First-principles data

| Compound | Symmetry | Case | Method | Remark | Result | experiment |
|---|---|---|---|---|---|---|
| TiB3O6 | C2/m, no. 12 | - | r²SCAN | - | V/N 12.3 Å³ per atom | - |
| Na2Ti4Nb5N11 | P-6m2 | - | r²SCAN | - | B_0 225 GPa | - |
| BaLa9Ge2S8 | P4/nmm, no. 129 | - | r²SCAN | - | surface energy γ of the lowest-energy face in its most stable termination 0.38 J m⁻²; work function of the most stable termination of the lowest-energy surface 1.21 eV | - |
| La2CoHfO6 | P21/c, no. 14 | neutral point defect Va_O | r²SCAN+U | - | vacancy-induced Δμ_tot 0.00 Bohr magnetons | - |
| GdAcUO6 | P21/m | - | r²SCAN | - | modulus of rigidity (G) 60 GPa; elastic modulus 159 GPa | - |
| Co3NiPt4 | P4mm, no. 99 | - | r²SCAN | - | magnetization M 0.98 Bohr magnetons per atom | - |
| CdIn10GeTe12Se6 | P1, no. 1 | - | r²SCAN+rVV10 | - | calculated density 5.52 g/cc; energy above the lowest-energy combination of other phases 44 meV per atom; atomization energy per atom 3.04 eV atom⁻¹ | - |
| LiIr2Pt2 | P-3m1 | - | LDA | - | B_0 227 GPa | - |
| Ru7Nb9O32 | Fmm2, no. 42 | - | r²SCAN | - | B_0 243 GPa | - |
| GaAlO3 | R3c, no. 161 | - | HSE06 with spin-orbit coupling | - | ΔE_g (smallest vertical gap minus band gap, HSE06 with SOC) 0.08 eV; HSE06 energy gap without minus with spin-orbit interaction 0.00 eV | - |
| alpha-lithium oxide | - | - | r²SCAN | - | formation enthalpy -1.98 eV atom⁻¹ | formation enthalpy -594 kJ/mol (298 K) |
| titanium(III) sulfide | C2/m, no. 12 | - | r²SCAN | - | formation enthalpy -1.62 eV atom⁻¹ | - |
| K3Ni2IO9 | P63/mmc, no. 194 | - | r²SCAN+U | - | modulus of rigidity (G) 16 GPa; elastic modulus 42 GPa | - |
| Cr3Si5B | Cmcm, no. 63 | - | PBEsol | - | B_0 223 GPa | - |
| MgZnO2 | P4/mmm | - | r²SCAN, averaged at 300 K, over all directions | - | ⟨m_h*⟩ 0.92 mₑ | - |
| yttrium monoiodide | P-6m2, no. 187 | - | r²SCAN | - | B_0 51 GPa | - |
| RbInTeSe | R3m, no. 160 | - | r²SCAN+rVV10 | - | magnetization M 0.00 Bohr magnetons per atom | - |
| bismuth sulfide | P63mc, no. 186 | - | r²SCAN+rVV10 | - | interlayer slip barrier per unit area 1.90 meV Å⁻²; barrier height for layer gliding (at the higher-barrier gap where there are two) 1.90 meV Å⁻² | - |
| 4H-BaGeO3 | P63/mmc | (10-12) surface | r²SCAN | may be polar | surface energy 1.72 J m⁻² | - |
| CdGa2GeN4 | I-42m | - | r²SCAN | - | calculated density 6.46 g/cc; energy above the lowest-energy combination of other phases 48 meV per atom | - |
| CsPd2As2 | C2/m | - | PBEsol | - | modulus of rigidity (G) 16 GPa; elastic modulus 42 GPa | - |
| SrIF | R-3m | (0001) surface | r²SCAN+rVV10 | - | IP 7.03 eV | - |
| beryllium oxide | R3m, no. 160 | - | r²SCAN | - | B_0 225 GPa | BeO (wurtzite, P63mc): bulk modulus 212 GPa (K' fixed at 4) |
| NiPt2 | P-3m1, no. 164 | - | PBEsol | - | formation enthalpy -0.04 eV atom⁻¹ | - |
| NaCuBeSnS4 | I-4, no. 82 | - | r²SCANh | - | calculated minimum vertical gap between the valence and conduction bands 2.49 eV; calculated density 3.47 g/cc; energy above the lowest-energy combination of other phases 75 meV per atom | - |
| zinc silicate-IV | - | point defect H_i | derived from HSE06, and from the study of a defect (r²SCAN, against HSE06's band edges) | - | defect formation energy of hydrogen in the +1 charge state at the hydrogen donor transition level 1.92 eV | - |
| zinc nitride | P-3m1, no. 164 | - | r²SCAN | - | B_0 115 GPa | - |
| Sb8Te | P-3m1 | - | r²SCAN+rVV10 | - | calculated density 6.79 g/cc; energy above the lowest-energy combination of other phases 53 meV per atom; atomization energy per atom 2.73 eV atom⁻¹; total DOS at the Fermi energy 0.44 per eV per atom | - |
| W6AlGe(001) surface | Pmma, no. 51 | - | the study of adsorption in HSE06+D4 (starting from r²SCAN's structures) | - | HSE06+D4 adsorption energy of hydrogen -0.69 eV | - |
| Cs2Ir5O10 | P21/m, no. 11 | - | r²SCAN | - | formation enthalpy -0.99 eV atom⁻¹ | - |
| Hf5Ge3(10-10) surface | P63/mcm, no. 193 | - | r²SCAN | - | WF 4.39 eV | - |
| CaY6TcSi8O28 | P1 | - | r²SCAN | - | V/N 12.6 Å³ per atom | - |